DFT results

InSc3O6 [R-3] / PBE (remark: doubtful) / hole effective mass mh* harmonically averaged over directions 1.661 m0
antiperovskite Cr3GaN [Pm-3m], -2.4% biaxial strain in the (001) plane / r2SCAN / cell volume per atom 10.6 Å³/atom